First-principles data

We ran r²SCAN on VCrAlC [P-6m2] and found that its shear modulus is 138 GPa, its Young's modulus is 325 GPa, its Poisson's coefficient ν is 0.18, its mass per unit volume is 5.08 g cm⁻³, its bulk modulus is 169 GPa and its universal anisotropy index (5G_V/G_R + K_V/K_R − 6) is 0.02. In experiments on VCrAlC (MAX 211, P63/mmc), the bulk modulus is 219 GPa (anvil cell compression).
When Y2UPuO8 [Pmmm] is calculated with r²SCAN, the magnetic moment per atom is 0.33 μB/atom.
We ran r²SCAN on tetragonal GaPd3Sn4Sr2 [P-4m2, No. 115] and found that its per-atom electron population of the occupied Pd(4d) states is 9.4, its Pd 4d-band center vs. E_F (occupied states) is -3.22 eV, its per-atom electron population of the occupied Ga(4s) states is 1.2, its Ga 4s-band center vs. E_F (occupied states) is -6.60 eV, its per-atom electron population of the occupied Ga(4p) states is 2.3 and its Ga 4p-band center vs. E_F (occupied states) is -3.59 eV.
We ran r²SCAN on triclinic Bi2In8Ir [P-1, No. 2] and found that its DOS at the Fermi level (SOC included) is 0.37 per eV per atom.